H-covered Si(001)-(2×1) with rebonded SB step edges, apart from the reacting sites, reaction AsH2C(CH3)3(g) → AsHC(CH3)3* + H* (dissociative adsorption) at the two atoms of the upper terrace's last dimer (bare Si and bare Si), 4.73 nm² cell by r2SCAN+rVV10 → ZPE correction to the activation barrier, relative to the adsorbed state -0.07 eV, ZPE correction to the apparent activation barrier, measured from the separated reactants -0.04 eV, zero-point vibrational contribution to ΔE_ads in the pre-reaction state 0.02 eV, zero-point vibrational contribution to the energy of reaction, with the separated reactants as the zero of energy and the product as the final state 0.02 eV
amorphous SiO₂ surface with 4.1 OH nm⁻², etch step (*O)2Si(OH)2 + HF(g) + H2O(g) → (*O)2SiF(OH) + H2O(g) + H2O(g) (HF replacing OH, with H2O as the proton's relay), at a site where one Si atom starts bonded to O at 1.60, O at 1.63, O at 1.64, O at 1.64 Å, 1.45 nm² cell by r2SCAN+rVV10 (remark: one patch of a glass that a learned potential made; one site of one small amorphous model; the surface is metastable, as it has a lower form) → ZPE correction to the activation energy from the adsorbed state 0.01 eV, zero-point vibrational energy correction to the TS energy, with separated reactants as the zero of energy 0.18 eV, zero-point contribution to E_coads of both molecules before reaction 0.17 eV, zero-point energy correction to the reaction energy, from separated reactants to separated products 0.00 eV